Simulation summary

| Formula | Symmetry | Case | Theory | Result |
|---|---|---|---|---|
| trigonal PuCs₂Cl₆ | P-3m1, No. 164 | (11-20) in-plane biaxial strain of +0.8% | PET-OMat-S (machine-learned potential) | energy relative to the unstrained cell 0.228 meV/atom; mean in-plane stress, positive in tension 0.128 GPa |
| Ta4W | R-3m | -4.5% uniaxial strain along [11-20] | EAM (force field) | energy relative to the unstrained cell 25.12 meV/atom; uniaxial stress, positive in tension -9.780 GPa |
| Pb4STe3 | C2/m | -1.5% uniaxial strain along [010] | r²SCAN | energy relative to the unstrained cell 1.197 meV/atom; uniaxial stress, positive in tension -0.783 GPa |
| orthorhombic B₂S₃ | Cmc2₁, No. 36 | -0.5% [100] uniaxial strain | r²SCAN | energy relative to the unstrained cell 0.199 meV/atom; uniaxial stress, positive in tension -0.892 GPa |
| SrCu2Te2 | I4/mmm | -1.2% uniaxial strain along [100] | BLYP | energy relative to the unstrained cell 0.906 meV/atom; uniaxial stress, positive in tension -0.916 GPa |
| anatase TiO₂ | - | +4.5% shear deformation between [001] and [100] | GGA-PBEsol | energy relative to the unstrained cell 3.354 meV/atom; shear stress 2.111 GPa |
| tetragonal ZnAgCuGeS₄ | I-4, No. 82 | +1.12% shear deformation between [110] and [001] | GGA-PBEsol | energy relative to the unstrained cell 0.293 meV/atom; shear stress 0.426 GPa |
| wurtzite MgSe | - | (10-10) in-plane biaxial strain of -1.5% | PBEsol+D3(BJ)+SOC | energy relative to the unstrained cell 2.100 meV/atom; mean in-plane stress, positive in tension -0.858 GPa |
| tetragonal TiSiC₂ | P-4m2, No. 115 | -1.5% [110] uniaxial strain | r²SCAN | energy relative to the unstrained cell 0.862 meV/atom; uniaxial stress, positive in tension -1.490 GPa |
| orthorhombic Zn₃Cd₂S₂Se₃ | Imm2, No. 44 | -0.75% [010] uniaxial strain | r²SCAN | energy relative to the unstrained cell 0.282 meV/atom; uniaxial stress, positive in tension -0.513 GPa |
| rhombohedral YKS₂ | R-3m, No. 166 | (11-20) in-plane biaxial strain of +2% | PET-OMAD-S (machine-learned potential) | energy relative to the unstrained cell 5.733 meV/atom; mean in-plane stress, positive in tension 1.789 GPa |
| CaMnCr4Se8 | F-43m | +0.5% uniaxial strain along [111] | PET-OMat-S (machine-learned potential) | energy relative to the unstrained cell 0.124 meV/atom; uniaxial stress, positive in tension 0.308 GPa |